Simulation summary

BiAlO3 (R3m) by PBEsol (remark: doubtful: it includes the strain energy of another functional's geometry) → formation energy -2.13 eV per atom
CaPbPt3O8 (R3m) by SevenNet-0 (machine-learned potential) → lowest optical phonon at the zone centre (negative if imaginary) 75.03 cm⁻¹